According to DFT-r2SCAN, trigonal V6C2N (P-3m1, no. 164) has a Vzz(C) of 0.22 ×10²¹ V/m² and a quadrupole asymmetry parameter for carbon of 0.24.
At the DFT-r2SCAN level, Co3InN (Pm-3m) shows a Vzz(Co) of 4.97 ×10²¹ V/m², a quadrupole asymmetry parameter for cobalt of 0.00, a Co NQCC (absolute value) of 50.5 MHz, a position of the highest-frequency peak in the cobalt NQR spectrum of 10.8 MHz, a Vzz(In) of 0.00 ×10²¹ V/m² and a Vzz(N) of 0.00 ×10²¹ V/m².
According to DFT-r2SCAN, Sc4Sb2PSe (P2/m) has a Vzz(P) of -0.43 ×10²¹ V/m², a quadrupole asymmetry parameter for phosphorus of 0.10, a Vzz(Se) of -2.63 ×10²¹ V/m² and a quadrupole asymmetry parameter for selenium of 0.12.
At the r2SCAN+rVV10 level, monoclinic C8H12Cu2O8P2 (P2_1/c, no. 14) shows a Vzz(Cu) of -12.9 ×10²¹ V/m², a quadrupole asymmetry parameter for copper of 0.36, a Cu NQCC (absolute value) of 68.9 MHz, a position of the highest-frequency peak in the copper NQR spectrum of 35.2 MHz, a Vzz(P) of -2.39 ×10²¹ V/m² and a quadrupole asymmetry parameter for phosphorus of 0.02.
At the DFT-r2SCAN level, tetragonal Ti2VIn (P4/mmm, no. 123) shows a Vzz(Ti) of -0.92 ×10²¹ V/m², a quadrupole asymmetry parameter for titanium of 0.00, a Ti NQCC (absolute value) of 5.52 MHz, a position of the highest-frequency peak in the titanium NQR spectrum of 1.18 MHz, a Vzz(V) of 4.80 ×10²¹ V/m² and a quadrupole asymmetry parameter for vanadium of 0.00.
According to r2SCAN+rVV10, monoclinic C9H5CrFO3 (P2_1/c, no. 14) has a Vzz(Cr) of 3.81 ×10²¹ V/m², a quadrupole asymmetry parameter for chromium of 0.18, a Cr NQCC (absolute value) of 13.8 MHz, a position of the highest-frequency peak in the chromium NQR spectrum of 6.95 MHz, a Vzz(F) of 28.1 ×10²¹ V/m² and a quadrupole asymmetry parameter for fluorine of 0.17.
According to DFT-r2SCAN, cubic V2MnCo3Ga2 (Pn-3m, no. 224) has a Vzz(V) of -0.46 ×10²¹ V/m², a quadrupole asymmetry parameter for vanadium of 0.00, a V NQCC (absolute value) of 0.573 MHz, a position of the highest-frequency peak in the vanadium NQR spectrum of 0.123 MHz, a Vzz(Mn) of 0.00 ×10²¹ V/m² and a Vzz(Co) of 1.32 ×10²¹ V/m².
According to DFT-r2SCAN, tetragonal Pd2Pt2SeS3 (P-4m2, no. 115) has a Vzz(Se) of 10.8 ×10²¹ V/m² and a quadrupole asymmetry parameter for selenium of 0.00.
According to r2SCAN+rVV10, triclinic C4H32Ca3O26P2 (P-1, no. 2) has a Vzz(P) of 0.36 ×10²¹ V/m² and a quadrupole asymmetry parameter for phosphorus of 0.64.
At the r2SCAN+rVV10 level, triclinic C12H12BrPS (P-1, no. 2) shows a Vzz(P) of 2.39 ×10²¹ V/m², a quadrupole asymmetry parameter for phosphorus of 0.70, a Vzz(S) of 19.6 ×10²¹ V/m², a quadrupole asymmetry parameter for sulfur of 0.03, a S NQCC (absolute value) of 32.8 MHz and a position of the highest-frequency peak in the sulfur NQR spectrum of 16.4 MHz.
According to r2SCAN+U, cubic Ba2MgFeO6 (Fm-3m, no. 225) has a Vzz(Ba) of 0.00 ×10²¹ V/m², a Vzz(Mg) of 0.00 ×10²¹ V/m², a Vzz(Fe) of 0.00 ×10²¹ V/m², a Vzz(O) of 8.68 ×10²¹ V/m², a quadrupole asymmetry parameter for oxygen of 0.00 and an O NQCC (absolute value) of 5.37 MHz.
According to r2SCAN+rVV10, monoclinic Rb2NaSbCl6 (P2_1/c, no. 14) has a Vzz(Rb) of 1.46 ×10²¹ V/m², a quadrupole asymmetry parameter for rubidium of 0.77, a Rb NQCC (absolute value) of 4.71 MHz, a position of the highest-frequency peak in the rubidium NQR spectrum of 2.57 MHz, a Vzz(Na) of -0.098 ×10²¹ V/m² and a quadrupole asymmetry parameter for sodium of 0.54.
According to r2SCAN+rVV10, monoclinic ordered AgTe0.5S0.5 (Cm, no. 8) has a Vzz(Ag) of -15.6 ×10²¹ V/m², a quadrupole asymmetry parameter for silver of 0.21, a Vzz(Te) of 72.4 ×10²¹ V/m², a quadrupole asymmetry parameter for tellurium of 0.17, a Vzz(S) of 16.0 ×10²¹ V/m² and a quadrupole asymmetry parameter for sulfur of 0.06.
According to DFT-r2SCAN, Na3Cr3SnS8 (R-3m) has a Vzz(Na) of -0.38 ×10²¹ V/m², a quadrupole asymmetry parameter for sodium of 1, a Na NQCC (absolute value) of 0.953 MHz, a position of the highest-frequency peak in the sodium NQR spectrum of 0.550 MHz, a Vzz(Cr) of 0.53 ×10²¹ V/m² and a quadrupole asymmetry parameter for chromium of 0.38.
At the DFT-r2SCAN level, triclinic Cs4H4Te2O10·10H2O (P-1, no. 2) shows a Vzz(Te) of 14.2 ×10²¹ V/m² and a quadrupole asymmetry parameter for tellurium of 0.45.
At the DFT-r2SCAN level, orthorhombic CaPdGa (Pnma, no. 62) shows a Vzz(Ca) of 0.99 ×10²¹ V/m², a quadrupole asymmetry parameter for calcium of 0.29, a Ca NQCC (absolute value) of 0.974 MHz, a position of the highest-frequency peak in the calcium NQR spectrum of 0.207 MHz, a Vzz(Pd) of 6.17 ×10²¹ V/m² and a quadrupole asymmetry parameter for palladium of 0.03.
According to DFT-r2SCAN, cubic NdRh3B (Pm-3m, no. 221) has a Vzz(Nd) of 0.00 ×10²¹ V/m², a Vzz(Rh) of -4.29 ×10²¹ V/m², a quadrupole asymmetry parameter for rhodium of 0.00 and a Vzz(B) of 0.00 ×10²¹ V/m².
According to DFT-r2SCAN, orthorhombic Cr3MnB4 (Pmm2, no. 25) has a Vzz(Mn) of 1.48 ×10²¹ V/m², a quadrupole asymmetry parameter for manganese of 0.18, a Mn NQCC (absolute value) of 11.8 MHz and a position of the highest-frequency peak in the manganese NQR spectrum of 3.52 MHz.
According to DFT-r2SCAN, PdSb2 (Pnnm) has a Vzz(Pd) of -0.21 ×10²¹ V/m², a quadrupole asymmetry parameter for palladium of 0.73, a Pd NQCC (absolute value) of 3.39 MHz, a position of the highest-frequency peak in the palladium NQR spectrum of 0.938 MHz, a Vzz(Sb) of 7.12 ×10²¹ V/m² and a quadrupole asymmetry parameter for antimony of 0.03.
At the DFT-r2SCAN level, tetragonal NiPt4Cu4 (I4/mmm, no. 139) shows a Vzz(Ni) of 0.61 ×10²¹ V/m², a quadrupole asymmetry parameter for nickel of 0.00, a Ni NQCC (absolute value) of 2.38 MHz, a position of the highest-frequency peak in the nickel NQR spectrum of 1.19 MHz, a Vzz(Cu) of 0.75 ×10²¹ V/m² and a quadrupole asymmetry parameter for copper of 0.22.
At the r2SCAN+rVV10 level, orthorhombic Sr8As2P3 (Cmmm, no. 65) shows a Vzz(As) of -3.93 ×10²¹ V/m², a quadrupole asymmetry parameter for arsenic of 0.57, an As NQCC (absolute value) of 29.6 MHz and a position of the highest-frequency peak in the arsenic NQR spectrum of 15.6 MHz.
At the r2SCAN+rVV10 level, monoclinic C16H14CaN2O4 (C2/c, no. 15) shows a Vzz(Ca) of -0.77 ×10²¹ V/m², a quadrupole asymmetry parameter for calcium of 0.02, a Ca NQCC (absolute value) of 0.755 MHz, a position of the highest-frequency peak in the calcium NQR spectrum of 0.162 MHz, a Vzz(N) of -8.98 ×10²¹ V/m² and a quadrupole asymmetry parameter for nitrogen of 0.21.
According to DFT-r2SCAN, tetragonal YMnRhSi2 (I-4m2, no. 119) has a Vzz(Rh) of 1.10 ×10²¹ V/m², a quadrupole asymmetry parameter for rhodium of 0.51, a Vzz(Si) of -1.49 ×10²¹ V/m² and a quadrupole asymmetry parameter for silicon of 0.57.
According to DFT-r2SCAN, rhombohedral Pd6PtGe2 (R-3m, no. 166) has a Vzz(Ge) of -3.58 ×10²¹ V/m², a quadrupole asymmetry parameter for germanium of 0.00, a Ge NQCC (absolute value) of 16.9 MHz and a position of the highest-frequency peak in the germanium NQR spectrum of 2.82 MHz.